DFT results

Formula; System; Method; Remark; Result
normal Si–Si bond in the vicinity of the Si(001)-SiO2 interface (model no. 3); 1.5 Å into the Si from interface 1, at a site bonded to 1 O + 3 Si; TASK; "one site in one model; one charge is only metastable; the same calculation in HSE06 missed its lab check"; transition level above valence band of Si (+2/0) -1.11 eV
Si vacancy near the Si3N4/Si(001) interface; 3.8 Å into the Si from interface 2, at a site bonded to 4 Si; r²SCAN; "one site in one model; one charge is only metastable; includes a wider rearrangement of the stack; not converged with the cell's size; the same calculation in HSE06 missed its lab check"; transition level above valence band of Si (+1/0) -0.20 eV
vacant O site near the interface of the HfO2/SiO2 stack on the (001) face of Si; 0.9 Å into the amorphous SiO2 from interface 4, the lower (001) face of Si against SiO2, at a site bonded to 2 Si; HISS; "one site in one model; one charge is only metastable; the same calculation in HSE06 missed its lab check"; transition level above valence band of Si (+1/0) -0.62 eV